GaI3 (Cmcm): calculated and measured properties

### Formation energy
| source | value | notes |
|---|---|---|
| r2SCAN+D4 | -0.492 eV/atom | calculated |
| expt. | -239.3 kJ/mol, or -0.62 eV/atom | formation enthalpy, 298.15 K |